Computed values

According to r²SCAN+D3(BJ), As4Te5 in P21/m (at 0.5 GPa) has an average volume per atom of 31.9 A^3/atom.
At the PET-MAD-S 1.6 (machine-learned potential) level, CsBe4As3 in P4/mmm (-3% uniaxial strain along [001]) shows an average volume per atom of 18.4 A^3/atom.